crystal	space group	case	theory	remark	result
wurtzite ZnO	-	antimony-for-zinc substitution, charge +3, no free-carrier scattering, averaged over directions	HSE06 (partly with r2SCAN force constants) + T-matrix and Boltzmann transport	the same calculation in r2SCAN missed its lab check on dopants that give free carriers; the defect's scattering is probably a little low; the change in the bonds probably reaches beyond the atoms calculated	κ$_L$ at room temperature with 1 × 10¹⁷ defects/cm³ 54.0 W/mK; lattice thermal conductivity at room temperature for a defect concentration of 1 × 10¹⁸ cm⁻³ 53.1 W/mK; lattice thermal conductivity κ$_l$ (300 K, 1e19 defects/cm³) 46.6 W/mK; phonon thermal conductivity at room temperature and a defect density of 1 × 10²⁰ cm⁻³ 27.7 W/mK; κ$_{ph}$ (T = 300 K, n$_{def}$ = 1 × 10²¹ cm⁻³) 10.7 W/mK
4H-SiC	P63mc	Hf on C's site, 4H polytype, hexagonal (h) C site, charge +2, Hf relaxed off the site, like an interstitial beside a vacancy, no free-carrier scattering, 1e20 defects/cm³, averaged over directions	r2SCAN + T-matrix and Boltzmann transport	this method missed its lab check on dopants that give free carriers; the defect's scattering is probably a little low	300 K lattice thermal conductivity with phonon MFPs boundary-limited to 20 nm 19.0 W/mK; 300 K lattice thermal conductivity with phonon MFPs boundary-limited to 100 nm 31.6 W/mK; 300 K lattice thermal conductivity with phonon MFPs boundary-limited to 1000 nm 44.2 W/mK
cubic diamond (C)	-	substitutional sulfur dopant, charge +2, no free-carrier scattering, 1e20 defects/cm³	HSE06 (partly with r2SCAN force constants) + T-matrix and Boltzmann transport	the same calculation in r2SCAN missed its lab check on dopants that give free carriers; from a small supercell, whose images affect the defect strongly	phonon thermal conductivity at room temperature with the defect's mass mismatch but unchanged force constants 1070 W/mK; lattice thermal conductivity κ$_L$ at room temperature including only the force-constant perturbation of the defect 1820 W/mK
cubic GaAs	-	zirconium-for-gallium substitution, charge +1, no free-carrier scattering	PBEsol (partly with r2SCAN force constants) + T-matrix and Boltzmann transport	the same calculation in r2SCAN missed its lab check on dopants that give free carriers; the defect's scattering is probably a little low; from a small supercell, whose images affect the defect strongly	κ$_L$ at room temperature with 1 × 10¹⁷ defects/cm³ 35.9 W/mK; lattice thermal conductivity at room temperature for a defect concentration of 1 × 10¹⁸ cm⁻³ 35.2 W/mK; lattice thermal conductivity κ$_l$ (300 K, 1e19 defects/cm³) 30.7 W/mK; phonon thermal conductivity at room temperature and a defect density of 1 × 10²⁰ cm⁻³ 19.2 W/mK; κ$_{ph}$ (T = 300 K, n$_{def}$ = 1 × 10²¹ cm⁻³) 8.14 W/mK